{"compound": "Lu2NS", "space_group": "P63/mmc", "method": "r2SCAN meta-GGA", "absorption cross section per unit volume of a small sphere in water from 400 to 700 nm [μm²/μm³]": 19, "absorption cross section per unit volume of a small sphere in water from 700 to 1350 nm [μm²/μm³]": 13}
{"compound": "Ba₂NdMoO₆", "space_group": "No. 12", "method": "r2SCAN+U shifted to the HSE06 gap", "refractive index nc at 589 nm": 2.26, "refractive index at 589 nm for light polarized along b": 2.27, "refractive index along a* (λ = 589 nm)": 2.31}